Q: What does DFT (r2SCAN) give for orthorhombic LaMn$_{6}$Ge$_{6}$ (Cmmm, orthorhombic)?
A: The K$_{0}$ is 72 GPa.

Task: estimate the DFT (r2SCAN) result for tetragonal Ca$_{2}$IrN$_{2}$ (I4/mmm, tetragonal).
Answer: K$_{0}$ 92 GPa

Q: What does r²SCAN+rVV10 give for monoclinic GdHfF$_{7}$ (P2$_{1}$, monoclinic)?
A: The K$_{0}$ is 31 GPa.

Task: estimate the r²SCAN+rVV10 result for monoclinic BaBiF$_{5}$ (P2$_{1}$/c, monoclinic).
Answer: K$_{0}$ 44 GPa

Task: estimate the DFT (r2SCAN) result for KNOF2 (Pnma).
Answer: K$_{0}$ 19 GPa

Task: estimate the r²SCAN+rVV10 result for dimorphite (tetraarsenic trisulfide).
Answer: K$_{0}$ 12 GPa
In the lab, As4S3 (Pnma) shows a bulk modulus of 17 GPa (dimorphite, isothermal, static compression).

Q: What does DFT (r2SCAN) give for orthorhombic Sr$_{2}$Pd$_{4}$Zn$_{5}$ (Fmmm, orthorhombic)?
A: The K$_{0}$ is 77 GPa.

Task: estimate the r²SCAN+rVV10 result for orthorhombic Ca$_{3}$Bi$_{2}$O (Cmcm, orthorhombic).
Answer: K$_{0}$ 46 GPa

Task: estimate the DFT (r2SCAN) result for cubic LiPdH$_{3}$ (Pm$\bar{3}$m, cubic).
Answer: K$_{0}$ 93 GPa

Task: estimate the DFT (r2SCAN) result for triclinic LiNb$_{2}$O$_{5}$ (P1, triclinic).
Answer: K$_{0}$ 128 GPa

Q: What does r²SCAN+U give for monoclinic BaSr$_{2}$Y$_{2}$Cu$_{2}$PtO$_{10}$ (Cm, monoclinic)?
A: The K$_{0}$ is 116 GPa.

Q: What does r²SCAN+rVV10 give for Ba2CdAs2 (Cmc21)?
A: The K$_{0}$ is 40 GPa.